DFT results

pyrochlore lanthanum dititanate (Fd-3m)
functional: r2SCAN
net magnetization: 0.00 μB per atom

Zr<sub>2</sub>CuSb<sub>3</sub> (P-4m2)
functional: r²SCAN+rVV10
net magnetization: 0.00 μB per atom

KVO2(OH)2 (P21)
functional: r2SCAN
net magnetization: 0.00 μB per atom

NdNiSb (P6<sub>3</sub>/mmc)
functional: PBE
remark: 4f moments left out
net magnetization: 0.00 μB per atom

CuPN2 (I-42d)
functional: r2SCAN
net magnetization: 0.00 μB per atom

BaIn<sub>2</sub>Te<sub>4</sub> (P4/nbm)
functional: r²SCAN+rVV10
net magnetization: 0.00 μB per atom

Sc2Ni2Cl (R-3m)
functional: r2SCAN
net magnetization: 0.00 μB per atom

CoNi<sub>2</sub>Cu<sub>2</sub> (R-3m)
functional: r2SCAN
remark: the magnetic order is undecided
net magnetization: 0.00 μB per atom

Pa<sub>2</sub>Ni<sub>6</sub>Ir<sub>2</sub>P (Amm2)
functional: r2SCAN
net magnetization: 0.00 μB per atom

lead titanium oxide (Fd-3m)
functional: r2SCAN
net magnetization: 0.00 μB per atom

Ni4SnGe3 (Pmn21)
functional: r2SCAN
net magnetization: 0.00 μB per atom

Gd2CuAuPb2 (P3m1, No. 156)
functional: r2SCAN
net magnetization: 0.00 μB per atom

LiTh<sub>2</sub>Te<sub>3</sub> (R-3m)
functional: r²SCAN+rVV10
net magnetization: 0.00 μB per atom

calcium disilicide (I4<sub>1</sub>/amd)
functional: r2SCAN
net magnetization: 0.00 μB per atom

KSiBO<sub>4</sub> (I-4)
functional: r2SCAN
net magnetization: 0.00 μB per atom

Chevrel-phase YMo<sub>6</sub>Se<sub>8</sub>
functional: r2SCAN
net magnetization: 0.00 μB per atom